[r2SCAN+rVV10] Al3 Zr2 [Fdd2, #43]: density = 4.72 g/cm³, energy above competing phases = 10 meV/atom, cohesive energy = 5.21 eV/atom, states at Fermi level = 0.48 per eV per atom; vs experimental value: density = 4.7 g/cm³ (X-ray density)
[r2SCAN meta-GGA] La2 Ni4 Sb3 Zn1 [P-4m2, #115]: density = 8.10 g/cm³, energy above competing phases = 18 meV/atom, cohesive energy = 4.27 eV/atom, states at Fermi level = 0.51 per eV per atom
[r2SCAN meta-GGA] beta′-TiCu4: density = 8.15 g/cm³, energy above competing phases = 7 meV/atom, cohesive energy = 4.14 eV/atom, states at Fermi level = 0.42 per eV per atom
[r2SCAN+rVV10] In1 Nb3 O9 [P21, #4]: density = 5.75 g/cm³, energy above competing phases = 58 meV/atom, cohesive energy = 6.44 eV/atom
[r2SCAN meta-GGA] Sb5 Sc6 Se1 [C2/m, #12]: density = 5.39 g/cm³, energy above competing phases = 3 meV/atom, cohesive energy = 4.53 eV/atom, states at Fermi level = 0.23 per eV per atom
[r2SCAN meta-GGA] LiNbO3-type LiUO3: density = 7.62 g/cm³, energy above competing phases = -33 meV/atom, cohesive energy = 6.30 eV/atom
[r2SCAN+rVV10] LiIn5S8 [F-43m]: density = 4.43 g/cm³, energy above competing phases = -18 meV/atom, cohesive energy = 3.69 eV/atom
[r2SCAN+rVV10] Ba1 Bi3 Ca1 [Pnna, #52]: density = 7.66 g/cm³, energy above competing phases = 12 meV/atom, cohesive energy = 3.27 eV/atom, states at Fermi level = 0.24 per eV per atom
[DFT (PBEsol)] Hf3Ge [P42/n]: density = 12.80 g/cm³, energy above competing phases = 22 meV/atom, states at Fermi level = 0.87 per eV per atom
[DFT-LDA] Ca1 Na1 Pd2 Si1 [C2, #5]: density = 5.18 g/cm³, energy above competing phases = 103 meV/atom, states at Fermi level = 0.34 per eV per atom
[r2SCAN meta-GGA] O1 Ti16 [P-3m1, #164], without spin polarization: density = 4.64 g/cm³, cohesive energy = 4.92 eV/atom, states at Fermi level = 0.777 per eV per atom
[DFT-LDA] Al1 N12 Ta11 [R32, #155]: density = 14.63 g/cm³, energy above competing phases = 128 meV/atom, states at Fermi level = 0.38 per eV per atom
[r2SCAN meta-GGA] Ir1 O4 Sr2 [Pbam, #55]: density = 7.26 g/cm³, energy above competing phases = 76 meV/atom, cohesive energy = 5.28 eV/atom, states at Fermi level = 0.24 per eV per atom
[r2SCAN+U] F12 Li2 Mn5 [P21/c, #14]: density = 3.62 g/cm³, energy above competing phases = 19 meV/atom
[r2SCAN+U] H1 Ni1 O2 [Cm, #8]: density = 4.64 g/cm³, energy above competing phases = 41 meV/atom; vs experimental value: H1 Ni1 O2 (β): density = 4.62 g/cm³ (powder, X-ray diffraction)
[r2SCAN meta-GGA] Ca2 N2 Pb1 [P42/mbc, #135]: density = 5.87 g/cm³, energy above competing phases = 87 meV/atom, cohesive energy = 3.94 eV/atom, states at Fermi level = 0.06 per eV per atom